{"compound": "triclinic Cd2Mg3ZnO6", "space_group": "P1, #1", "method": "MACE-MPA-0 (machine-learned potential)", "volume [Å³/atom]": 14}